Ag₂I₆O₁₈Ti (space group R3̄, No. 148); DFT-r2SCAN; calculated E_gap 2.6 eV
Mn₂RuSn (space group I4̄m2, No. 119); DFT-r2SCAN; calculated E_gap 0.0 eV
C₂₂H₂₀Mn₂N₄O₁₂P₂ (space group P1̄, No. 2); DFT-HSE06; calculated E_gap 3.0 eV
BaCl₆KU (space group P3̄1c, No. 163); DFT-HSE06; calculated E_gap 3.2 eV
Au₆Ga₂In (space group C2/c, No. 15); DFT-r2SCAN; calculated E_gap 0.0 eV
Ga₂NbRh₅Y₂ (space group P4/mbm, No. 127); DFT-r2SCAN; calculated E_gap 0.0 eV
AgO₈ScSe₂ (space group C2/m, No. 12); DFT-HSE06; calculated E_gap 4.0 eV
BiCl₆Sc (space group C2, No. 5); r²SCAN+rVV10; calculated E_gap 4.0 eV
K₂B₁₀O₁₄(OH)₄·H₂O (space group P1̄, No. 2); DFT-HSE06; calculated E_gap 7.7 eV
CsCrP2Se2S5 (space group C2); r²SCAN+rVV10; calculated E_gap 2.0 eV
IrO₄Pd (space group I4₁md, No. 109); DFT-r2SCAN; calculated E_gap 0.0 eV
BiGa₂Ge (space group I4̄2d, No. 122); r²SCAN+rVV10; calculated E_gap 0.0 eV
AgPt₄Te₈ (space group F4̄3m, No. 216); r²SCAN+rVV10; calculated E_gap 0.0 eV
Bi₄MgO₂₈P₈ (space group P1, No. 1); DFT-HSE06; calculated E_gap 1.2 eV
Sc3IrAg2 (space group Cmmm); DFT-r2SCAN; calculated E_gap 0.0 eV
CsH₅K₂Zn (space group I4/mcm, No. 140); DFT-HSE06; calculated E_gap 4.0 eV
Br₆CrY (space group C2, No. 5); r²SCAN+U+rVV10; calculated E_gap 2.1 eV
AlNb₅ (space group Cmmm, No. 65); DFT-r2SCAN; calculated E_gap 0.0 eV
BiLa₃S₆ (space group Cmc2₁, No. 36); DFT-HSE06; calculated E_gap 2.3 eV
Ba₂S₄Sn (space group Ama2, No. 40); DFT-HSE06; calculated E_gap 3.6 eV
Au2InBi (space group R-3m); DFT-HSE06; calculated E_gap 0.0 eV
FeN (space group F4̄3m, No. 216); DFT-HSE06; calculated E_gap 1.4 eV
AuBr₃H₄N (space group Pmc2₁, No. 26); DFT-HSE06; calculated E_gap 0.0 eV
FO₃Ti₂ (space group Pnnm, No. 58); DFT-HSE06; calculated E_gap 1.1 eV
C₃₀H₃₄ (space group P1̄, No. 2); DFT-HSE06; calculated E_gap 1.4 eV
N₂O₅Zr₄ (space group P1, No. 1); DFT-HSE06; calculated E_gap 3.4 eV
Ba₄LaO₁₂Ru₃ (space group Cm, No. 8); DFT-HSE06; calculated E_gap 1.6 eV
AgCu₂F₈La (space group I4̄, No. 82); DFT-HSE06; calculated E_gap 3.8 eV
Ag₂BaS₇U₂ (space group I4/mmm, No. 139); r²SCAN+rVV10; calculated E_gap 0.0 eV
CuGe₃Sr₂Zn₄ (space group P4̄m2, No. 115); DFT-r2SCAN; calculated E_gap 0.0 eV
Cl₇Cs₃Pu (space group Cm, No. 8); DFT-HSE06; calculated E_gap 2.3 eV
Zr2Be2Al (space group P4/mbm); DFT-r2SCAN; calculated E_gap 0.0 eV